Calculated properties

| formula | system | functional | energy of defect formation with the Fermi level at the gap centre [eV] |
|---|---|---|---|
| AlN | Cl substituting for N, growth conditions most conducive to defect formation | r2SCAN with HSE06 band edges | 2.75 |